Simulation summary

* amorphous ternary oxide containing indium and gallium in a mole ratio of 2 to 1, In atom (bonded to 6 O; 3.72 Å from the defect) at an O vacancy (charge +2; the missing O was bonded to 2 In and 1 Ga; nearest metals Ga at 1.9 Å, In at 2.5 Å, In at 2.8 Å, In at 3.2 Å and In at 3.6 Å): DFT-r2SCAN (remark: not checked against measurements; a learned potential made the glass; includes a lasting rearrangement of the glass; without the cell's charged background, about 0.2 eV higher per unit of positive charge; with the core hole its sign may differ) initial-state In 1s binding-energy shift (relative to its element's mean in the defect-free film) -0.26 eV, initial-state In 1s binding-energy shift (relative to the same atom without the defect) -0.16 eV